crystal & system & method & net charge of the adsorbed species by Bader analysis [e] & adsorption-induced work function change [eV] & highest harmonic vibrational frequency of the adsorbate [cm-1] \\
\hline
CH2OH adsorbed on Ru(10-15) precovered with 1.8 PhEt per nm² & 1.69 nm² cell, PhEt: ethylbenzene & rev-vdW-DF2 & -0.33 & 0.12 & 3333 \\